First-principles data

We ran r2SCAN on the (100) surface of Mn2Al15C8 (P2/c) and found that its surface energy is 1.1 J/m².